| Crystal | Symmetry | Case | Theory | Remark | Result | experiment |
|---|---|---|---|---|---|---|
| Ti2InN | P6_3/mmc | substitutional chromium impurity at the titanium site, on 1 of 16 sublattice sites | r2SCAN | - | density of states within about 0.4 eV of the Fermi energy 0.510 states/eV per atom; electron spin polarization in an energy window around E_F 1.51 %; total magnetization of the cell 1.979 μ_B; highest spin moment of any atom 2.521 μ_B | - |
| (11-20)-oriented RuCoNi2 surface | R-3m | 6.3 Å thick film | HSE06 | - | magnetic moment 1.3 μB per atom | - |
| Si2CGe | Pmm2 | substitutional boron impurity at the silicon site (site 6 of 6), on 1 of 24 sublattice sites | HSE06 | doubtful: it includes the strain energy of another functional's geometry | substitutional energy -0.7 eV | - |
| Mn2VCo4Ga | Amm2 | - | PBEsol | doubtful: it relaxed to a cell whose proportions differ from the given one's by over 8% | volume per atom 11 Å³ per atom | - |
| Pt3NiAl5 | P3m1 | - | PBEsol | - | lattice parameter a 4.141 angstrom; unit cell dimension c 10.07 angstrom | - |
| Na2CdSnBr6 | R3 | neutral bromine-on-sodium antisite (site 1 of 2), simulation box of 30 atoms | HSE06 | - | average outward breathing displacement of the defect's nearest neighbours 0.113 angstrom; maximum atomic displacement in the host lattice 0.819 angstrom | - |
| bcc Na | - | - | AM05 | - | density of states within about 0.4 eV of the Fermi energy 0.461 states/eV per atom; G_Hill 2.87 GPa; Young's modulus (Voigt–Reuss–Hill average) 7.72 GPa; elastic constant C11 8.80 GPa; elastic constant C12 7.99 GPa; elastic constant C44 7.74 GPa | shear modulus 2.53 GPa (bcc, 298 K), Young's modulus 6.8 GPa (bcc, 298 K), C11 7 GPa (bcc, single crystal, 298 K), C12 6.1 GPa (single crystal, 300 K), C44 4.19 GPa (single crystal, 299 K, low reliability) |
| CuGa2PSeS | C222_1 | - | PBEsol | - | bulk modulus B 81 GPa | - |
| Pt3Pd13 | Amm2 | neutral vacancy on the palladium sublattice (site 4 of 7), simulation box of 32 atoms | PBEsol | - | density of states within about 0.4 eV of the Fermi energy 1.639 states/eV per atom | - |
| (1 0 0)-oriented NaAuO2 surface | Cmcm | 9.0 Å thick film | PBEsol | - | ionization potential 4.6 eV | - |
| Sr2HgGe | Fm-3m | - | r2SCAN+D3(BJ)-ATM | - | calculated E_gap (HOMO-LUMO) 0.125 eV | - |
| MgCdGe | F-43m | - | SCAN | doubtful: it includes the strain energy of another functional's geometry | ΔE_mix vs. Fm-3m Mg2Ge and Fm-3m Cd2Ge -19.65 meV per atom | - |
| ordered Ge0.25Si0.75 | P-4m2 | neutral vacancy on the germanium sublattice (site 1 of 2), in the silicon-rich limit, using a cell of 48 atoms | LAK | doubtful: it includes the strain energy of another functional's geometry | formation energy 3.2 eV | - |
| LaAuSi | P-6m2 | substitutional strontium impurity at the lanthanum site, on 1 of 8 sublattice sites | r2SCAN | - | substitutional energy 0.7 eV | - |
| TaNb2WCo8 | P3m1 | V substituting for Nb (next to 12 Co, 1 Nb and 3 W), 1 in 6 | BEEF-vdW | - | density of states within about 0.4 eV of the Fermi energy 1.526 states/eV per atom | - |
| (1 0 0)-oriented Li2TlMnBr6 surface | P-1 | 15.6 Å thick film | r2SCAN | doubtful: the cells may differ in a second way, such as a distortion that only some of them made, so their differences needn't come from the stated change | calculated energy gap 0.3 eV | - |
| (1 0 0)-oriented YZn2Ga2 surface | I4/mmm | 10.1 Å thick film | HSE06 | doubtful: it includes the strain energy of another functional's geometry | specific surface energy 1.1 J/m2 | - |
| Co3PtPd2 | C2/m | (100) surface, 5.5 Å film | HSE06 | doubtful: the cells may be in different spin or electronic states, so their differences needn't come from the stated change | magnetic moment 1.2 μB per atom | - |
| ordered HfSn0.5Ge0.5O4 | Pm | substitutional gallium impurity at the tin site, on 1 of 4 sublattice sites | MACE-MPA-0+D3(BJ) (machine-learned potential) | - | substitutional energy 0.5 eV | - |
| BiSbTe3 | P21/m | sheet, 1 layer | r2SCAN+D4 | - | electron affinity (EA) 4.2 eV | - |
| (1 1 0)-oriented TiTa2Te4 surface | C2/m | 3.5 Å thick film | PBEsol+SOC | - | magnetic moment 0.3 μB per atom | - |
| ordered Si0.5Sn0.5 | Imm2 | neutral vacancy on the tin sublattice (site 3 of 5), simulation box of 30 atoms | HSE06 | - | calculated E_gap (HOMO-LUMO) 0.000 eV | - |
| Ir2Cu3Al3 | P3m1 | neutral vacancy on the aluminum sublattice (9-fold site), 32-atom cell, chemical potentials of the pure elements | vdW-DF-C09 | doubtful: it includes the strain energy of another functional's geometry | formation energy 2.3 eV | - |
| K4AuCuAs2 | C2/m | neutral K vacancy, 32-atom cell, from the pure elements | r2SCAN | - | formation energy 1.4 eV | - |